Computed values

## amorphous mixed oxide of indium, gallium and zinc in the atomic proportions 5:1:6, Zn atom (bonded to 4 O; 2.63 Å from the defect) at interstitial H (charge -1; as a hydroxyl; nearest metals Zn at 2.6 Å, In at 2.7 Å, Ga at 2.8 Å, Zn at 2.8 Å and In at 2.8 Å)
DFT-r2SCAN results
remark: not checked against measurements; a learned potential made the glass; it may ionize in a larger cell; metals trap two of the electrons, and in HSE06 such forms are almost never as stable as charge +1; without the cell's charged background, about 0.2 eV higher per unit of positive charge; with the core hole its sign may differ
initial-state ΔBE(Zn 1s) vs. the Zn mean in the defect-free film: -0.04 eV
initial-state Zn 1s core-level binding energy shift relative to the same atom in the defect-free structure: -0.26 eV

## amorphous mixed oxide of indium, gallium and zinc in the atomic proportions 1:3:6, Zn atom (bonded to 4 O; 2.97 Å from the defect) at interstitial H (charge +1; as a hydroxyl; nearest metals Zn at 2.4 Å, Zn at 2.4 Å, Zn at 2.5 Å, Ga at 2.6 Å and Zn at 2.6 Å)
DFT-r2SCAN results
remark: not checked against measurements; a learned potential made the glass; without the cell's charged background, about 0.2 eV higher per unit of positive charge; with the core hole its sign may differ
initial-state ΔBE(Zn 1s) vs. the Zn mean in the defect-free film: 0.08 eV
initial-state Zn 1s core-level binding energy shift relative to the same atom in the defect-free structure: -0.17 eV

## amorphous In-Zn oxide (In:Zn = 1:2), Zn atom (with a share of the trapped electrons; neighbours O at 1.92, 1.98 and 2.10 Å; nearest metal Zn at 2.39 Å; 1.83 Å from the defect) at an O vacancy (charge 0; the missing O was bonded to 1 In and 3 Zn; nearest metals Zn at 1.7 Å, Zn at 1.8 Å, In at 2.2 Å, Zn at 2.7 Å and In at 3.0 Å)
DFT-r2SCAN results
remark: not checked against measurements; a learned potential made the glass; it may ionize in a larger cell; includes a lasting rearrangement of the glass; with the core hole its sign may differ
initial-state ΔBE(Zn 1s) vs. the Zn mean in the defect-free film: 0.57 eV
initial-state Zn 1s core-level binding energy shift relative to the same atom in the defect-free structure: 0.30 eV

## a-Ga-Zn-O (cation ratio Ga:Zn = 1:2), Zn atom (bonded to 4 O; 3.44 Å from the defect) at an O vacancy holding two H (charge 0; as two H on metals; the missing O was bonded to 4 Zn; nearest metals Zn at 1.6 Å, Zn at 1.8 Å, Zn at 2.3 Å, Zn at 2.6 Å and Zn at 3.4 Å)
DFT-r2SCAN results
remark: not checked against measurements; a learned potential made the glass; with the core hole its sign may differ
initial-state ΔBE(Zn 1s) vs. the Zn mean in the defect-free film: -0.05 eV
initial-state Zn 1s core-level binding energy shift relative to the same atom in the defect-free structure: 0.04 eV